{"compound": "an N dangling bond (backed by two Si and one Ga) with added H near the interface of Si3N4 on the polar faces of Al0.25Ga0.75N", "system": "1.4 Å into the amorphous Si3N4 from interface 1, the metal face, (0001), of Al0.25Ga0.75N against Si3N4", "method": "r²SCAN", "remark": "one site in one model; a lower structure may be missing; not checked against measurements", "EB for H relative to H_i 5.7 Å into a-Si3N4 (EF at Al0.25Ga0.75N midgap, EB > 0 bound) [eV]": 1.18}